r2SCAN (on a learned potential's structures, which DFT didn't relax again where its forces were small, with any size correction from that potential's own relaxations) run on Ba3SiO5 (I4/mcm), ion: Cu, by: interstitial, directions: 1 finished: migration barrier for interstitial Cu = 0.92 eV
r2SCAN+rVV10 run on YCuTe2 (P3m1) finished: density = 6.09 g/cm³, energy above competing phases = 30 meV/atom, cohesive energy = 4.40 eV/atom
r²SCAN run on SrGaO(BO3) (Pccn) finished: density = 3.88 g/cm³, energy above competing phases = -4 meV/atom, cohesive energy = 5.87 eV/atom
PBEsol run on bulk Si + 3 H (config. 379716) finished: energy from the start = -0.49 eV
r²SCAN run on Pd2Sb (P-62m) finished: density = 10.68 g/cm³, energy above competing phases = 39 meV/atom, cohesive energy = 3.99 eV/atom, states at Fermi level = 0.57 per eV per atom [experimental value: Pd2Sb (naldrettite, Cmc21): density 10.694 g/cm³ (calculated from X-ray cell)]
r2SCAN+rVV10 run on ErLuCl6 (C2/c) finished: energy of formation = -2.64 eV per atom
r²SCAN run on Li2BaPd2 (I4/mmm), (112) surface finished: surface energy = 0.67 J/m²
r²SCAN run on ordered Rb0.5Na0.5AlSi (P4/nmm) finished: net moment = 0.00 μB per atom